Computed values

DFT (PBEsol) run on Mg2RuH6 (magnesium ruthenium hydride) (Fm-3m), (111) surface plane, 7.6 Å film finished: E_vac − E_CBM = 2.3 eV
HSE06 hybrid DFT run on La6C2N (C2/m), (010) surface, 7.3 Å film finished: DOS within ~0.2 eV of EF = 0.595 states/eV per atom
r2SCAN meta-GGA run on dolomite-type SrMgC2O6, Si on the C site, 1 in 8 finished: cell parameter a = 4.953 Å, cell length c = 16.45 Å, mean dopant-site bond length (CN = 3) = 1.560 Å, change in average atomic volume = 1.617 %
optB88-vdW run on ScZrRuIr intermetallic (F-43m) finished: VRH Poisson's ratio = 0.312, aggregate compressional wave velocity VP = 5.212 km/s, shear sound speed (polycrystalline) = 2.723 km/s, Debye characteristic temperature from elastic data = 352.1 K
r2SCAN+rVV10+SOC run on LaYZn2In2 (P-3m1), (11-20) surface, 7.0 Å film finished: WF = 3.9 eV
DFT (PBEsol) run on Ta6FeIr intermetallic (Pm-3) finished: K0 = 247 GPa
HSE06+D3(BJ) run on Ta2Mo2Se7Te (Pm) finished: DOS within ~0.4 eV of EF = 0.408 states/eV per atom
r2SCAN meta-GGA run on Mg3Y3PdCu2 intermetallic (P-62m) finished: average volume per atom = 22 A^3/atom
WC run on Cd3HgMg4S2Se6 (Cm) (remark: doubtful: it includes the strain energy of another functional's geometry) finished: formation energy from the elements = -0.9 eV/atom
HSE06 hybrid DFT run on Sc3In2Al3N8 (scandium indium aluminum nitride) (P2/m), neutral In vacancy (site 2 of 2), 32-atom cell, from the pure elements (remark: doubtful: it includes the strain energy of another functional's geometry) finished: energy of formation = 6.1 eV
r2SCAN meta-GGA run on trirutile Ta2VO6, Nb on the Ta site, 1 in 8 (remark: not the ground state) finished: net spin magnetisation per cell = 12 Bohr magnetons, maximum local spin moment = 2.201 Bohr magnetons
r2SCAN meta-GGA run on strontium titanium oxide (SrTiO3) (P21/m) finished: minimum distance between any two atoms = 1.759 Å